Computed values

We ran r2SCAN+U on NiMn4O5 (I4/m) and found that its modulus of rigidity is 73 GPa and its Young's modulus of elasticity is 192 GPa. We ran r2SCAN meta-GGA on RbZn13 (Fm-3c) and found that its modulus of rigidity is 59.9 GPa and its Young's modulus of elasticity is 142 GPa.